Within PET-MAD-S 1.6 (machine-learned potential), Cd6S5Se in Pmm2 (remark: without LO-TO splitting) is found to have a highest zone-center phonon of 288 cm⁻¹. LaAuSO$_{2}$ in P2$_{1}$ (under biaxial strain of -3.6% in the (001) plane) was studied in HSE12, where its volume equals 19.4 Å³ per atom.